Compound, System, Theory, ¹³C hyperfine tensor eigenvalue with the smallest absolute value [MHz], ¹³C hyperfine principal value A2 (intermediate in magnitude) [MHz], ¹³C hyperfine principal value Azz (largest in magnitude) [MHz], Core spin-polarisation contribution to the ¹³C Fermi contact term [MHz]
4H-SiC, "magnesium–nitrogen defect pair (MgSi–NC), 4H polytype, charge 0, spin 1/2, on the hexagonal site of C and the quasi-cubic site of Si, about C1 symmetry, nucleus: C with 4 Si at 1.88 to 1.90 Å, 2.88 Å from the atom with the most spin, the higher in isotropic coupling's size of 2 such", DFT-HSE06, 6.50, 6.62, 26.8, -7.26